{"formula": "In2Si2O7", "sg": "C2/m", "case": "Hg substituting for In, 1 in 6", "xc": "GAM", "net spin moment of the cell [μB]": 0.999, "largest spin moment on one atom [μB]": 0.141}
{"formula": "Ag4Se4Ti", "sg": "I-42m", "case": "vanadium-on-titanium substitution, 1 in 4", "xc": "GGA-PBEsol", "net spin moment of the cell [μB]": 1, "largest spin moment on one atom [μB]": 1.032}
{"formula": "Cl6KRb2Rh", "sg": "P-3m1", "case": "S(Cl), 1 in 18", "xc": "GGA-PBEsol", "net spin moment of the cell [μB]": 1, "largest spin moment on one atom [μB]": 0.400}
{"formula": "MnO6SnY2", "sg": "R3", "case": "Bi(Y) (site 2 of 2), 1 in 8", "xc": "r²SCAN+rVV10", "net spin moment of the cell [μB]": 20, "largest spin moment on one atom [μB]": 4.311}
{"formula": "AlAs2In2P", "sg": "P1", "case": "Si(Al) (next to 4 As), 1 in 4", "xc": "TM", "remark": "doubtful", "net spin moment of the cell [μB]": 0.219, "largest spin moment on one atom [μB]": 0.029}
{"formula": "CdO2Sn", "sg": "P2_1/m", "case": "In(Sn) (site 1 of 2), 1 in 8", "xc": "r²SCAN+rVV10", "net spin moment of the cell [μB]": 1, "largest spin moment on one atom [μB]": 0.069}
{"formula": "zinc sulfide", "sg": "P3m1", "case": "Ir(Zn) (site 5 of 8), 1 in 24", "xc": "r²SCAN", "net spin moment of the cell [μB]": 3}
{"formula": "MgBeZn2Te4", "sg": "P3m1", "case": "Sb substituting for Zn (site 1 of 2), 1 in 8", "xc": "r²SCAN+D3(BJ)-ATM", "net spin moment of the cell [μB]": 1, "largest spin moment on one atom [μB]": 0.364}
{"formula": "Mg2C3", "sg": "C2/m", "case": "W substituting for Mg, 1 in 16", "xc": "r²SCAN+rVV10", "net spin moment of the cell [μB]": 2, "largest spin moment on one atom [μB]": 0.931}
{"formula": "silver zinc phosphate", "sg": "I-4", "case": "Si(P), 1 in 5", "xc": "TASK", "net spin moment of the cell [μB]": 0.999, "largest spin moment on one atom [μB]": 0.138}
{"formula": "BeZn4S5", "sg": "R3m", "case": "Ga substituting for Zn (site 1 of 4), 1 in 12", "xc": "GGA-PBEsol", "remark": "doubtful: the moment doesn't fit the electron count, so bands are partly filled on this k-mesh", "net spin moment of the cell [μB]": 0.875, "largest spin moment on one atom [μB]": 0.209}
{"formula": "NaAgC2", "sg": "P4/mmm", "case": "neutral Ag interstitial, 32-atom cell", "xc": "RS-DDH", "remark": "doubtful", "net spin moment of the cell [μB]": 0.000, "largest spin moment on one atom [μB]": 0.000}